Calculated properties

RPBE run on fcc Co, Nb substitutional (remark: this method missed its lab check) finished: relaxation volume = 6.1 Å^3, formation energy sensitivity to equibiaxial tensile strain in the (111) plane, ∂E_form/∂ε = -105 meV/%, strain derivative of the defect formation energy under uniaxial tension along [100] = -19 meV/%
r²SCAN ΔSCF on r²SCAN+rVV10 geometries run on amorphous Ta2O5 with 4.7 OH per nm², Ta atom (in Cl4Ta; bonded to 4 Cl, and to O of the surface) of the adsorbed product of the step O-H* + TaCl5 → O-TaCl4* + HCl, coverage 0.79 per nm² (remark: its lab check passed, but had no case like this; one small patch, and a learned potential made the glass; the surface is metastable, as it has a lower form; its calibration, in a metal, may not carry over; the product may have lower forms; less sure for a transition metal in a compound) finished: Ta 4f7/2 BE (vs. E_vac of the adsorbate-free surface, one-point calibration to experiment) = 31.39 eV
rev-vdW-DF2 run on reaction Al(N(CH3)2)2(Cp)* → Al(N(CH3)2)(Cp)* + N(CH3)2* on Al/Cu-terminated θ-CuAl2(101) (remark: this method puts whole depositions too far uphill; the surface itself rearranges) finished: energy of reaction with all species adsorbed separately = -0.25 eV
transition-state theory on RPBE with PBEsol's prefactor run on lone Cu adatom at a square-microfaceted A step on Pd(111) (remark: the same calculation in r2SCAN+rVV10 missed its lab check on barriers; the slab's magnetism may be an artefact) finished: jump rate per path over the step edge to the lower terrace at 25 °C = 240000 s⁻¹, jump rate per path over the step edge to the lower terrace at 100 °C = 6.1e+06 s⁻¹, jump rate per path over the step edge to the lower terrace at 250 °C = 2.4e+08 s⁻¹, jump rate per path over the step edge to the lower terrace at 400 °C = 1.9e+09 s⁻¹
r2SCAN meta-GGA run on amorphous indium gallium zinc oxide with an atomic ratio of In:Ga:Zn = 3:1:2, O atom (bonded to 2 In and 2 Zn; to 1 In and 3 Zn without the defect; 2.92 Å from the defect) at interstitial H (charge -1; as a hydroxyl; nearest metals In at 2.5 Å, In at 2.6 Å, Zn at 2.6 Å, Zn at 2.7 Å and Zn at 2.7 Å) (remark: such values missed their lab check; a learned potential made the glass; metals trap two of the electrons, and in HSE06 such forms are almost never as stable as charge +1; includes a lasting rearrangement of the glass) finished: ¹⁷O QCC (C_Q) = -3.79 MHz, EFG asymmetry parameter η = 0.62
RPBE ΔSCF on r²SCAN+rVV10 geometries run on bare Cu(100), Si atom (in Cl5Si2; bonded to 2 Cl and Si, and to 2 Cu of the surface) of reacted Si2Cl6 (split into Cl5Si2 (on Cu) and Cl (on Cu)), coverage 0.99 per nm² (remark: its lab check passed, but had no case like this; other products may be lower) finished: BE(Si 2p3/2) relative to the Fermi edge with single-line experimental calibration = 100.95 eV
LAK on r²SCAN geometries run on amorphous ternary oxide containing indium and gallium in a mole ratio of 1 to 1, Ga atom (bonded to 4 O; 2.77 Å from the defect) at an O vacancy holding one H (charge +1; as H on metal; the missing O was bonded to 1 In and 2 Ga; nearest metals Ga at 1.9 Å, In at 2.2 Å, Ga at 2.4 Å, Ga at 2.9 Å and Ga at 3.5 Å) (remark: such values missed their lab check; a learned potential made the glass) finished: ⁷¹Ga C_Q = -6.7 MHz
HSE06 ΔSCF on r²SCAN+rVV10 geometries run on low-cristobalite SiO2 (101) facet terminated by single silanols at 4.9/nm², N atom (in C4H13N2O3Si; bonded to 2 C and Si; accepting an H bond from O) of the adsorbed product of the step O-SiH(NMe2)2* + O3 → O-Si(NMe2)2(OOOH)* (earlier: SiH(NMe2)3 binds at O-H and loses NMe2 as HNMe2), θ = 0.61 nm⁻² (remark: not checked against measurements; the product may have lower forms) finished: shift in nitrogen 1s binding energy from that of nitrogen bonded to 2 C and Si in tris(dimethylamino)silane vapour = 0.88 eV
HSE06 hybrid DFT run on monoclinic HfO2, La-on-Hf substitution paired with a Ta-on-Hf substitution, charge -1, spin 1/2, about C1 symmetry, nucleus: La with 7 O at 2.25 to 2.45 Å, part of the defect, 3.35 Å from the atom with the most spin (remark: hardly checked against measurements for such a metal; the isotropic part lacks core polarization) finished: lanthanum-139 principal hyperfine constant closest to zero = -0.08 MHz, lanthanum-139 principal hyperfine constant A2 (second largest in magnitude) = 0.27 MHz, ¹³⁹La A-tensor principal component (largest in magnitude) = 1.58 MHz
r2SCAN meta-GGA run on Cu segregated at the Σ9 (114)[1-10] symmetric tilt grain boundary in bcc W, one solute per 0.85 nm² of boundary area (remark: not checked against measurements) finished: solute energy at the most stable free-surface site on either side of the fracture, relative to substitutional solution in bulk W (negative = segregates) = -2.32 eV
ωB97M-V/SMD//B3LYP-D4 run on H3PO4-induced splitting of Si(OH)3-OSi(OH)3 (SiO2 model cluster) at its Si–O bond under aqueous conditions, with 1 more explicit water and 1 M etchant, adduct-forming associative path (remark: this method missed its lab check) finished: product-complex free energy at 25 °C, referenced to the free reactants = 19.8 kJ/mol
r²SCAN ΔSCF on r²SCAN+rVV10 geometries run on Mo(110)-(2×1)-O (θ = 1/2, 3-fold hollow sites), N atom (in C6H14N; bonded to 2 C, and to 2 Mo of the surface) of the adsorbed product of the step SiH3(NiPr2) → SiH3* + NiPr2*, θ = 0.89 nm⁻² (remark: its lab check passed, but had no case like this; the product may have lower forms) finished: BE(N 1s) relative to the Fermi edge with single-line experimental calibration = 397.71 eV
B3LYP-D4/C-PCM with no outer waters run on WO3(C6H5O)(OH)²⁻ (aq), distorted trigonal bipyramidal, singlet, ligand bound by 1 phenolic O; ligand, in any protonation state: phenolate finished: distance from the most positive H to its bonded O atom = 0.971 Å, ZPVE = 303.7 kJ/mol, CN(W) = 5
optB86b-vdW on r²SCAN geometries run on orthorhombic TiSi2 in Cmcm, Ni diffusing interstitially, axes a < c < b (remark: not checked against measurements) finished: in-plane migration barrier, (010) plane = 3.15 eV, upper bound on the 3D migration barrier = 3.35 eV, formation energy of the highest transition state for Ni migration, referenced to bulk Ni = 3.18 eV
r²SCAN+rVV10 run on amorphous phase of GeO2, one triplet O2 molecule, at one cell's bottleneck, in a ring of 8 Ge and 8 O atoms, centred 1.44 Å from the nearest atom of the undisturbed glass, closest contact O to O 2.57 Å, at the transition state (remark: a learned potential made the glass; bonds of the glass change; the search can miss sites where the gas takes an electron or reacts; the barrier is only a lower bound for its path) finished: highest harmonic vibrational wavenumber of the guest in the rigid glass = 1620 cm^-1, 2nd highest harmonic frequency of the guest (host atoms fixed) = 250 cm^-1, ω_harm of the guest (3rd highest mode, fixed host) = 200 cm^-1, 4th highest harmonic eigenfrequency of the guest with the glass immobilised = 190 cm^-1, 5th highest harmonic eigenfrequency of the guest with the glass immobilised = 120 cm^-1
PBEsol ΔSCF on HSE06 geometries run on SiO2 layer on the (111) surface of silicon, Si atom (bonded to 4 Si at 2.33 to 2.37 Å; 3.3 Å from the defect's centre; 7.0 Å into the Si from the interface) at interstitial H (charge +1; 9.0 Å into the Si from the interface) in a stack (remark: atoms' shifts narrowly missed their lab check; one small model of the interface; the frozen core made Si's shifts 12% too large in test molecules) finished: Si 2p binding energy minus its mean over interior atoms of the silicon without the defect = 0.42 eV, initial-state contribution to the Si 2p core-level shift relative to the mean line position inside the defect-free Si = 0.42 eV, screening contribution to the Si 2p binding-energy shift with respect to the average inside the silicon without the defect = 0.00 eV
r²SCAN-D4/SMD//B3LYP-D4 run on wet-etch step in which aqueous H2F3⁻ breaks the Si-N bond of the SiCN cluster model Si(CH3)(OH)2-NHSiH3, 3 additional explicit water molecules, 1 M etchant, associative mechanism (remark: this method missed its lab check) finished: free energy of the pre-reaction complex with respect to the isolated reactants at 25 °C = 4.3 kJ/mol, Gibbs energy of activation Δ‡G for TS1 measured from the isolated reactants (formation of the Si-F bond, 25 °C) = 49.9 kJ/mol, free energy of the adduct intermediate relative to the isolated reactants at 25 °C = 0.0 kJ/mol, product-complex free energy at 25 °C, referenced to the free reactants = -45.9 kJ/mol
harmonic transition-state theory on optB88-vdW//rev-vdW-DF2 run on surface reaction Si2H6_ad → SiH3SiH2_ad + H_ad on Si-terminated Mo3Si(110) in the presence of 17.7 coadsorbed F per nm², 1.35 nm² surface supercell (remark: the same calculation in rev-vdW-DF2 missed its lab check on clean surfaces' barriers; the surface itself rearranges; it may split as it lands; the layer rearranges into a higher form than its reference, and a lower one may exist) finished: log10 of the forward rate coefficient in s⁻¹ at 200 °C = -16.0, log10 of the forward rate coefficient in s⁻¹ at 300 °C = -11.3, log10 of the forward rate coefficient in s⁻¹ at 400 °C = -8.1
DFT (PBEsol) run on calcium-doped HfO2 in the polar Pca2_1 phase, Ca on 6.25% of cation sites with compensating V_O on 3.12% of O sites, (111) thin film, in-plane biaxial strain -2%, one Hf30Ca2O62 quasirandom supercell, homogeneous ferroelectric switching along the polar/spacer layer-exchange path (remark: not checked against measurements) finished: switching barrier Eb = 65.9 meV per formula unit, total energy change on polarization reversal with the dopant configuration frozen = 52.0 meV per formula unit, spontaneous polarisation along c, taken as half the switched charge = 50.1 μC/cm²
ωB97M-V/SMD//B3LYP-D4 run on intermediate in the aqueous cleavage of the Ti-O bond of Ti(OH)3-OTi(OH)3 (a cluster model of TiO2) by NH2OH (by its O), 3 further explicit waters, etchant at 1 mol/L, a path on which the metal first binds the new group; at this point: with the bond whole and a new group other than water on the metal finished: Wiberg bond index of the Ti–O bond to the leaving group = 1.07, intrinsic atomic orbital partial charge on the central titanium atom = 1.48 e, IAO charge on the leaving O = -0.76 e
PBEsol ΔSCF on r²SCAN geometries run on amorphous Al2O3 sandwiched between TaN(001) electrodes, O atom (bonded to 3 Al at 1.81 to 1.99 Å and 1 Ta at 2.19 Å; 2.0 Å into the amorphous Al2O3 from the electrode's outer plane) in a stack (remark: atoms' shifts narrowly missed their lab check; one small model of the interface; the stack has a lower, rebuilt form; the oxide's binding energies are probably too high) finished: O 1s CEBE (zero at EF, scale calibrated to one measured line) = 532.31 eV
r²SCAN with half a core hole run on amorphous ternary oxide containing indium and zinc in a mole ratio of 2 to 1, O atom (neighbours In at 2.21 Å (which has 5 O), In at 2.29 Å (5 O), In at 2.31 Å (5 O), In at 2.39 Å (5 O); 1.84 Å from the defect) at an O vacancy (charge +2; the missing O was bonded to 4 In and 1 Zn; nearest metals In at 2.3 Å, In at 2.3 Å, Zn at 2.4 Å, In at 2.4 Å and In at 2.5 Å) (remark: such values missed their lab check; a learned potential made the glass) finished: E_onset(with defect) − E_onset(without defect) for the same atom's O K-edge absorption = 0.00 eV, O K-edge XAS centroid shift vs. the same atom in the defect-free structure = -0.74 eV
r²SCAN+rVV10 run on hydroxylated m-ZrO2(-111) slab with 4.5 bridge-bonded OH per nm² of surface, C atom (bonded to 3 H and N; C-N 1.46 Å; one of 7 alike) of intact adsorbed Zr(NMe2)4, θ = 0.75 nm⁻² (remark: a bond of the surface opens) finished: distance from C to its nearest bonded H neighbour = 1.09 Å, longest C-H bond distance = 1.10 Å, perpendicular height above the outermost heavy atom of the adsorbate-free substrate = 1.6 Å
PBE0-D3(BJ) on r²SCAN+rVV10 geometries run on amorphous phase of CaMgSi2O6, reaction Si-O + NH3 → Si-NH2 + H-O of one molecule with one Si-O bond, reaction at Si in 4-fold O coordination, cleaving a representative 1.68 Å bond to O that is linked to 2 Si and 1 Ca at 89° and 124° to the cleaved bond (remark: the same calculation in r2SCAN+rVV10 missed its lab check on reaction energies; a learned potential made the glass; other bonds change too; the search is unsure in glasses with a metal; includes a lasting rearrangement of the glass) finished: overall reaction energy from the free gas molecule and guest-free glass to the product (negative if downhill) = 1.14 eV